{"formula": "Ti(HN(CH3)2)(N(CH3)2)Cp(NH) adsorbed on N/Ti-terminated TiN(100)", "xc": "rev-vdW-DF2", "remark": "some starts fell apart, so it may be short-lived", "longest Ti-C bond length in the adsorbate [Å]": 2.50}